{"formula": "Sn₂Na₂Rb₂Sb₂BrCl", "sg": "R3m", "case": "temperature: 600, bands: hse06, carriers: electrons, doping: 19", "xc": "AMSET without the carriers' screening of phonons (r2SCAN's bands fitted to HSE06's, with spin-orbit coupling)", "polar optical phonon scattering rate of electrons in the pure crystal at 600 K [per ps]": 132.1, "Seebeck coefficient calculated with AMSET at 600 K and an electron concentration of 10¹⁹ cm⁻³ [μV/K]": -352}
{"formula": "SnGa₄Sb₂Te", "sg": "I4̄2m", "xc": "AMSET without the carriers' screening of phonons (r2SCAN's bands fitted to HSE06's, with spin-orbit coupling)", "polar optical phonon scattering rate of electrons in the pure crystal at 600 K [per ps]": 8.4}
{"formula": "Cd₃HgSb₃As₂P₃", "sg": "P2₁", "case": "temperature: 600, bands: hse06, carriers: electrons, doping: 19", "xc": "AMSET without the carriers' screening of phonons (r2SCAN's bands fitted to HSE06's, with spin-orbit coupling)", "polar optical phonon scattering rate of electrons in the pure crystal at 600 K [per ps]": 67.0, "Seebeck coefficient calculated with AMSET at 600 K and an electron concentration of 10¹⁹ cm⁻³ [μV/K]": -382}
{"formula": "CsInSb4", "sg": "Pnma", "case": "temperature: 600, bands: hse06, carriers: electrons, doping: 19", "xc": "AMSET without the carriers' screening of phonons (r2SCAN's bands fitted to HSE06's, with spin-orbit coupling)", "polar optical phonon scattering rate of electrons in the pure crystal at 600 K [per ps]": 55.2, "Seebeck coefficient calculated with AMSET at 600 K and an electron concentration of 10¹⁹ cm⁻³ [μV/K]": -260}
{"formula": "ZnSb₂", "sg": "P4₁2₁2", "case": "temperature: 600, bands: hse06, carriers: electrons, doping: 19", "xc": "AMSET without the carriers' screening of phonons (r2SCAN's bands fitted to HSE06's, with spin-orbit coupling)", "polar optical phonon scattering rate of electrons in the pure crystal at 600 K [per ps]": 14.3, "Seebeck coefficient calculated with AMSET at 600 K and an electron concentration of 10¹⁹ cm⁻³ [μV/K]": -480}
{"formula": "ordered Sn₀.₅Ge₀.₅Te", "sg": "R3m", "case": "temperature: 600, bands: hse06, carriers: electrons, doping: 19", "xc": "AMSET without the carriers' screening of phonons (r2SCAN's bands fitted to HSE06's, with spin-orbit coupling)", "polar optical phonon scattering rate of electrons in the pure crystal at 600 K [per ps]": 30.8, "Seebeck coefficient calculated with AMSET at 600 K and an electron concentration of 10¹⁹ cm⁻³ [μV/K]": -307}
{"formula": "GaZnSbTe", "sg": "Pmc2₁", "case": "temperature: 600, bands: hse06, carriers: electrons, doping: 19", "xc": "AMSET without the carriers' screening of phonons (r2SCAN's bands fitted to HSE06's, with spin-orbit coupling)", "polar optical phonon scattering rate of electrons in the pure crystal at 600 K [per ps]": 33.0, "Seebeck coefficient calculated with AMSET at 600 K and an electron concentration of 10¹⁹ cm⁻³ [μV/K]": -260}
{"formula": "SnTe", "sg": "Pnma", "case": "temperature: 600, bands: hse06, carriers: electrons, doping: 19", "xc": "AMSET without the carriers' screening of phonons (r2SCAN's bands fitted to HSE06's, with spin-orbit coupling)", "polar optical phonon scattering rate of electrons in the pure crystal at 600 K [per ps]": 58.7, "Seebeck coefficient calculated with AMSET at 600 K and an electron concentration of 10¹⁹ cm⁻³ [μV/K]": -285}
{"formula": "BiZn₂Sb₃", "sg": "P4₁", "case": "temperature: 600, bands: hse06, carriers: electrons, doping: 19", "xc": "AMSET without the carriers' screening of phonons (r2SCAN's bands fitted to HSE06's, with spin-orbit coupling)", "polar optical phonon scattering rate of electrons in the pure crystal at 600 K [per ps]": 14.8, "Seebeck coefficient calculated with AMSET at 600 K and an electron concentration of 10¹⁹ cm⁻³ [μV/K]": -467}
{"formula": "Zn8Bi3Sb13", "sg": "P1", "case": "temperature: 600, bands: hse06, carriers: electrons, doping: 19", "xc": "AMSET without the carriers' screening of phonons (r2SCAN's bands fitted to HSE06's, with spin-orbit coupling)", "polar optical phonon scattering rate of electrons in the pure crystal at 600 K [per ps]": 16.0, "Seebeck coefficient calculated with AMSET at 600 K and an electron concentration of 10¹⁹ cm⁻³ [μV/K]": -433}